Calculated properties

crystal	symmetry	case	method	⟨d(Cl–Cd)⟩ (defect Cl, 3 neighbors, 64-site cell, 1 k-point) [Å]
zinc-blende CdTe	F-43m	Cl on Te's site next to a vacancy of Cd, charge -1, C3v symmetry	HSE06 at r2SCAN's lattice	2.761